OH adsorbed on amorphous SiO2 with 2.1 OSiMe3 and 2.1 OH per nm², coverage 0.69 per nm², intact / HSE06-D3//r2SCAN+rVV10 (remark: not checked against measurements; distant slab atoms move, so it may depend on the cell's size; one small patch, and a learned potential made the glass; the surface is metastable, as it has a lower form) / energy of adsorption, negative when adsorption is favorable -0.05 eV